amorphous SiO2 after drying, with 1.4 free OH/nm² and exposed, strained Si centers, C atom (bonded to 3 H and Al; one of 2 alike) of intact adsorbed AlMe2Cl, 0.69 nm⁻² coverage; PBEsol ΔSCF on r2SCAN+rVV10 geometries (remark: not checked against measurements; one small patch, and a learned potential made the glass; the surface is metastable, as it has a lower form; at best metastable, as a reacted form is lower); C 1s CLS (reference: C bonded to 3 H and Al in AlMe2Cl gas) -0.53 eV